Computed values

Crystal, Case, Theory, Remark, Result
defect complex of an oxygen vacancy and an added nitrogen atom near the a-SiO2/a-InGaZnO4 heterointerface, 2.2 Å into the amorphous InGaZnO4 from interface 1, HISS, one site in one model; a lower structure may be missing; includes a wider rearrangement of the stack; not checked against measurements, "binding energy of N relative to a free N atom (positive if bound), charge state +2 before and after binding 2.29 eV"
defect complex of an oxygen vacancy and an added nitrogen atom near the a-Al2O3/a-InGaZnO4 heterointerface, 0.4 Å into the amorphous Al2O3 from interface 2, r²SCAN, one site in one model; includes a wider rearrangement of the stack; an unsure charge correction; a lower structure may be missing; not checked against measurements, "binding energy of N relative to a free N atom (positive if bound), charge state +2 before and after binding 2.25 eV; energy released on binding a free N atom, with the Fermi level at the valence-band maximum of amorphous InGaZnO4 4.04 eV; energy released on binding a free N atom, with the Fermi level at mid-gap of amorphous InGaZnO4 2.53 eV; N binding energy with EF at the conduction band edge of a-InGaZnO4 (free-atom reference, positive = bound) 3.74 eV"
defect complex of an oxygen vacancy and an added nitrogen atom near the a-Al2O3/a-In3GaZn2O8 heterointerface, 5.2 Å into the amorphous Al2O3 from interface 1, HISS, one site in one model; a nearby site is lower; a lower state of another sort isn't counted; a lower structure may be missing; not checked against measurements, "energy released on binding a free N atom, with the Fermi level at the valence-band maximum of amorphous In3GaZn2O8 0.00 eV; energy released on binding a free N atom, with the Fermi level at mid-gap of amorphous In3GaZn2O8 1.59 eV; N binding energy with EF at the conduction band edge of a-In3GaZn2O8 (free-atom reference, positive = bound) 5.06 eV"
an O vacancy with added N near the interface of amorphous Al2O3 on amorphous InGa3Zn2O8, 0.4 Å into the amorphous Al2O3 from interface 2, r²SCAN, one site in one model; includes a wider rearrangement of the stack; a lower structure may be missing; an unsure charge correction; not checked against measurements, "energy released on binding a free N atom, with the Fermi level at the valence-band maximum of amorphous InGa3Zn2O8 5.31 eV; energy released on binding a free N atom, with the Fermi level at mid-gap of amorphous InGa3Zn2O8 3.60 eV"
defect complex of an oxygen vacancy and an added nitrogen atom near the a-Al2O3/a-InGaZn4O7 heterointerface, 6.4 Å into the amorphous InGaZn4O7 from interface 1, HSE06, one site in one model; not checked against measurements, "binding energy of N relative to a free N atom (positive if bound), charge state 0 before and after binding 3.31 eV; N binding energy with EF at the conduction band edge of a-InGaZn4O7 (free-atom reference, positive = bound) 4.86 eV"
defect complex of an oxygen vacancy and an added nitrogen atom near the a-HfO2/a-InGaZn4O7 heterointerface, 2.7 Å into the amorphous InGaZn4O7 from interface 1, HISS, one site in one model; not checked against measurements, "binding energy of N relative to a free N atom (positive if bound), charge state +1 before and after binding 3.40 eV; binding energy of N relative to a free N atom (positive if bound), charge state 0 before and after binding 4.35 eV"
V_O + N near the interface of a-Al2O3 on bixbyite In2O3(001), 7.3 Å into the bixbyite In2O3 from interface 1, HSE06, one site in one model; includes a wider rearrangement of the stack; not checked against measurements, binding energy relative to an isolated N atom (positive when bound) with the Fermi level at the valence band maximum of bixbyite In2O3 2.68 eV
defect complex of an oxygen vacancy and an added nitrogen atom near the a-HfO2/a-InGa3Zn2O8 heterointerface, 0.7 Å into the amorphous InGa3Zn2O8 from interface 1, HISS, one site in one model; not checked against measurements, "binding energy of N relative to a free N atom (positive if bound), charge state 0 before and after binding 3.58 eV; N binding energy with EF at the conduction band edge of a-InGa3Zn2O8 (free-atom reference, positive = bound) 4.29 eV"